We ran GLLB-SC on 6H-ZnS (-4.5% biaxial strain in the (0001) plane, other dimensions held) and found that its hole effective mass (harmonic mean over directions) is 0.482 m_e. Measurements on unstrained ZnS (phase not stated) find a hole mass of 0.59 m_e. When Zn₂Hg₃MgS₆ in P3m1 is calculated with PW91, the hole effective mass (harmonic mean over directions) is 0.185 m_e. When ordered Mg₀.₇₅Zn₀.₂₅S₀.₅Se₀.₅ in I4/mmm is calculated with r²SCAN, the hole effective mass (harmonic mean over directions) is 0.427 m_e. We ran PBEsol on rhombohedral TiBaO₃ (+2% biaxial strain in the (0001) plane) and found that its hole effective mass (harmonic mean over directions) is 1.321 m_e, its energy difference ΔE with respect to the unstrained lattice is 9.554 meV/atom and its average in-plane normal stress (+ tensile, − compressive) is 5.847 GPa. When AgPO3 in Fd-3m is calculated with r²SCAN (remark: doubtful), the hole effective mass (harmonic mean over directions) is 1.656 m_e. When ordered ZnSn₀.₅Ge₀.₅O₃ in R3 (+2.25% biaxial strain in the (0001) plane) is calculated with PBE (remark: doubtful), the hole effective mass (harmonic mean over directions) is 2.710 m_e. When ordered W₀.₂₅Mo₀.₇₅S₂ in P6̄m2 (+2% biaxial strain in the (0001) plane, other dimensions held) is calculated with PBE+D3(BJ), the hole effective mass (harmonic mean over directions) is 0.658 m_e, the energy difference ΔE with respect to the unstrained lattice is 11.60 meV/atom and the average in-plane normal stress (+ tensile, − compressive) is 5.397 GPa. We ran rev-vdW-DF2 on Lu4Ti3O12 in R-3 (at 16 GPa) and found that its hole effective mass (harmonic mean over directions) is 0.914 m_e. When rhombohedral CsGeBr₃ is calculated with r2SCAN+D3(BJ), the hole effective mass (harmonic mean over directions) is 0.064 m_e. When PbZnO₂ in P4mm (-1% uniaxial strain along [100]) is calculated with LDA (remark: doubtful), the hole effective mass (harmonic mean over directions) is 0.814 m_e. When BiSbTe₃ in Pnma is calculated with r2SCAN+rVV10, the hole effective mass (harmonic mean over directions) is 0.205 m_e. Measurements on BiSbTe3 (R-3m) find a hole mass of 0.14 m_e (single crystal, cyclotron mass, field normal to sample surface, p-type metallic sample, Shubnikov-de Haas oscillations). We ran WC on a two-dimensional structure of GeS and found that its hole effective mass (harmonic mean over directions) is 0.177 m_e. We ran PBEsol on ordered Mg₀.₅Zn₀.₅O in R3m (+2.4% biaxial strain in the (0001) plane) (remark: doubtful) and found that its hole effective mass (harmonic mean over directions) is 0.662 m_e. We ran r²SCAN on AgNaTe in P4/nmm and found that its hole effective mass (harmonic mean over directions) is 0.290 m_e, its Voigt–Reuss–Hill shear modulus is 13.48 GPa, its VRH Young's modulus is 35.45 GPa, its elastic modulus C11 is 62.41 GPa and its elastic modulus C12 is 10.14 GPa. We ran vdW-DF-C09 on Mg₂GeO₂Se₂ in Cm (-1.5% uniaxial strain along [010]) and found that its hole effective mass (harmonic mean over directions) is 1.259 m_e. When alpha-Ga₂O₃ (+0.75% uniaxial strain along [1-100]) is calculated with PBEsol (remark: doubtful), the hole effective mass (harmonic mean over directions) is 1.367 m_e. When BiSbO₄ in Cmmm is calculated with TPSS, the hole effective mass (harmonic mean over directions) is 0.695 m_e. When Zr₃TeSe₃S₂ in R3 is calculated with PBE (remark: doubtful: the gap is so narrow that the bands may be inverted), the hole effective mass (harmonic mean over directions) is 0.306 m_e. When LuSH in P4/nmm is calculated with PBE, the hole effective mass (harmonic mean over directions) is 0.717 m_e, the Voigt–Reuss–Hill shear modulus is 60.12 GPa, the VRH Young's modulus is 147.8 GPa, the elastic modulus C11 is 187.7 GPa and the elastic modulus C12 is 57.78 GPa. We ran PBEsol on TiMg₄SiO₈ in P3m1 and found that its hole effective mass (harmonic mean over directions) is 2.875 m_e. When alpha-quartz SiO₂ (-2.4% biaxial strain in the (0001) plane) is calculated with r²SCAN (remark: doubtful), the hole effective mass (harmonic mean over directions) is 3.456 m_e. When SnSiO4 in F-43m (at 5 GPa) is calculated with PBE (remark: doubtful), the hole effective mass (harmonic mean over directions) is 2.571 m_e. When Sb₂SiO₅ in Imm2 is calculated with PBE+D3(BJ), the hole effective mass (harmonic mean over directions) is 2.286 m_e. When TiCuRbN₂ in P4̄m2 is calculated with PBEsol, the hole effective mass (harmonic mean over directions) is 1.379 m_e.